Within optB86b-vdW, tetragonal Ru4 Sc1 Sn6 (No. 121) is found to have a density of states within about 0.4 eV of the Fermi energy of 0.598 states/eV per atom. The point defect V_Rh⁰ (14-fold site) in tetragonal Al6 Co1 Rh3 Ru2 (No. 139) (24 atoms per supercell) was studied in HSE12s, where its density of states within about 0.4 eV of the Fermi energy equals 0.171 states/eV per atom. The point defect V_Se⁰ in hexagonal Bi3 O1 Se3 (No. 176) (28 atoms per supercell) was studied in vdW-DF3-opt2, where its density of states within about 0.4 eV of the Fermi energy equals 0.289 states/eV per atom. The point defect Ni_Cr in tetragonal Al6 Cr1 Hf1 (No. 123) (1/4 substitution) was studied in DFT (PBEsol), where its density of states within about 0.4 eV of the Fermi energy equals 0.377 states/eV per atom, its spin polarisation in the vicinity of the Fermi level equals -3.82 %, its net spin magnetic moment per cell equals 4.613 Bohr magnetons and its largest atomic spin magnetic moment equals 1.961 Bohr magnetons. Within BLYP, the point defect Ti_Ir⁰ in tetragonal Al6 Cu1 Ir1 Ti1 (No. 99) (36 atoms per supercell) is found to have a density of states within about 0.4 eV of the Fermi energy of 0.483 states/eV per atom. Within DFT (PBEsol), rhombohedral Fe3 Mn1 Ni3 (No. 160) (remark: doubtful) is found to have a density of states within about 0.4 eV of the Fermi energy of 1.405 states/eV per atom, a spin polarisation in the vicinity of the Fermi level of -21.54 % and a largest atomic spin magnetic moment of 2.109 Bohr magnetons. The point defect V_Sc⁰ (5-fold site) in rhombohedral Pd2 Sc3 (No. 148) (30 atoms per supercell) was studied in DFT (PBEsol), where its density of states within about 0.4 eV of the Fermi energy equals 1.055 states/eV per atom. The point defect Cu_La⁰ in tetragonal Cu3 Ge4 La2 Pd1 (No. 115) (30 atoms per supercell) was studied in r2SCAN+SOC, where its density of states within about 0.4 eV of the Fermi energy equals 0.426 states/eV per atom. Within r2SCAN+SOC, the point defect Zr_Sc (next to 1 Cu and 7 Pd) in trigonal Cu1 Pd2 Sc3 (No. 164) (1/18 substitution) is found to have a density of states within about 0.4 eV of the Fermi energy of 0.690 states/eV per atom. The point defect Sc_Ta in trigonal TaSi₂ (tantalum disilicide) (No. 153) (1/9 substitution) was studied in SCAN+rVV10, where its density of states within about 0.4 eV of the Fermi energy equals 0.261 states/eV per atom. triclinic Co3 Ge3 Ni1 Si1 Ti2 (No. 1) was studied in DFT (r2SCAN), where its density of states within about 0.4 eV of the Fermi energy equals 0.708 states/eV per atom and its Ti₂Co₃NiSi₄–Ti₂Co₃NiGe₄ mixing energy (C222 endmembers as reference) equals 0.627 meV atom⁻¹. orthorhombic LaTiO3 (Pnma) was studied in PBEsol+U, where its density of states within about 0.4 eV of the Fermi energy equals 0.444 states/eV per atom. Within DFT (r2SCAN), orthorhombic Mo1 Nb1 Ta2 Te8 (No. 44) is found to have a density of states within about 0.4 eV of the Fermi energy of 0.612 states/eV per atom. tetragonal In3 Pt12 Rh1 (No. 123) was studied in DFT (r2SCAN), where its density of states within about 0.4 eV of the Fermi energy equals 0.877 states/eV per atom. Within DFT (r2SCAN), the point defect P_Te (10-fold site) in tetragonal Te3 Tl5 (No. 140) (1/12 substitution) is found to have a density of states within about 0.4 eV of the Fermi energy of 0.399 states/eV per atom. The point defect K_V in cubic Pd3 V1 (No. 221) (1/8 substitution) was studied in DFT (r2SCAN), where its density of states within about 0.4 eV of the Fermi energy equals 0.888 states/eV per atom, its spin polarisation in the vicinity of the Fermi level equals 48.29 %, its net spin magnetic moment per cell equals 9.19 Bohr magnetons and its largest atomic spin magnetic moment equals 1.706 Bohr magnetons.